MACE-MPA-0 (machine-learned potential) gives Ir2Cu in I4/mcm a lowest optical phonon at the zone centre (negative if imaginary) of 64.23 cm⁻¹.

MACE-MPA-0+D3(BJ) (machine-learned potential) predicts that AsSbSeTe2 in No. 160 has a lowest optical phonon at the zone centre (negative if imaginary) of 57.23 cm⁻¹.

DFT-r2SCAN predicts that wurtzite indium(III) antimonide (uniaxial strain ε = +1.5% along [1-100]) has a lowest optical phonon at the zone centre (negative if imaginary) of 31.94 cm⁻¹.

PET-OMat-S (machine-learned potential) predicts that TaPb2ScO6 in No. 38 (-2% (001) biaxial strain) has a lowest optical phonon at the zone centre (negative if imaginary) of 53.51 cm⁻¹.